First-principles data

r²SCAN molecular dynamics predicts that the recoil ejection of O from the surface of pristine (001) facet of m-WO3 (single recoil event of 8.301 eV, outermost O knocked outward at 0° to the surface normal, 1 O-W bond to the substrate, 1.08 nm² supercell at 0 K) has a magnetization integrated over the atomic spheres of the O at 5.83 fs of 0.00 μ_B, a magnetization integrated over the atomic spheres of the O at 14.12 fs of 1.06 μ_B, a magnetization integrated over the atomic spheres of the O at 26.5 fs of 1.33 μ_B and a magnetization integrated over the atomic spheres of the O at 43.75 fs of 1.50 μ_B.